Calculated properties

formula  space group  case  theory  theoretical Eg [eV]  measured
(112̄0) Mo1 Ru1 surface  P6̄m2  6.9 Å thick film  r2SCAN meta-GGA  0.00  bulk Mo0.5Ru0.5 (alloy): band gap 0 eV (a metal, no gap)